Computed values

Crystal & Space group & Method & Remark & net magnetization [μB per atom] \\
\hline
Lu3(BO3)(CO3)3 & R-3c & r2SCAN & - & 0.00 \\
LaBa$_2$P$_2$ & P-3m1 & PBE & - & 0.00 \\
Pt$_2$PrB$_2$C & I4/mmm & r2SCAN+rVV10 & 4f moments left out & 0.00 \\
Y$_2$SBr$_2$ & R-3m & r2SCAN+rVV10 & - & 0.00 \\
PbAu$_4$Rb$_2$ & F-43m & PBE & - & 0.00 \\
ZnAsP & Pna2$_1$ & r2SCAN & - & 0.00 \\
RbCl4 & I41/amd & r2SCAN+rVV10 & - & 0.00 \\
GaZnCa & P-6m2 & PBEsol & - & 0.00 \\
Mn$_2$CaAs$_2$ & P-3m1 & r2SCAN+rVV10 & - & 0.00 \\
Rb2(N3)(OCN) & Fmm2 & r2SCAN+rVV10 & - & 0.00 \\
alpha-VAgO$_3$ & - & r2SCAN & - & 0.00 \\
NiKRbP$_2$ & Cmcm & r2SCAN & - & 0.00 \\
Hg$_2$Cs & Imma & r2SCAN+rVV10 & - & 0.00 \\
perovskite SnBaO$_3$ & - & r2SCAN & - & 0.00 \\
PdMgNa$_2$H$_6$ & Fm-3m & PBEsol & - & 0.00 \\
Pa$_2$CN$_2$ & P-3m1 & r2SCAN & - & 0.00 \\